Computed values

RbK2Cl3 [Immm], (010) surface, 12.7 Å film | PET-OMAD-S (machine-learned potential) | surface energy: 0.12 J m⁻²
rhombohedral La<sub>2</sub>O<sub>6</sub>PtZn [#148], (11-20) face, d<sub>slab</sub> = 11.4 Å | r²SCAN | conduction band minimum below the vacuum level: 4.70 eV